Pt3SeS3Te2 (P3m1); r²SCAN+D3(BJ); N(E) within ~0.4 eV of E_F 0.299 states/eV per atom
HfZr7S4 (P-3m1), middle pair; r²SCAN-L; N(E) within ~0.4 eV of E_F 0.512 states/eV per atom
TaPd (P4/nmm), Mg_Pd defect, 1 in 16; r²SCAN; N(E) within ~0.4 eV of E_F 0.648 states/eV per atom
Y5Sb3 (P63/mcm), Pb substituting for Sb, 1 in 12; r²SCAN+SOC; N(E) within ~0.4 eV of E_F 0.720 states/eV per atom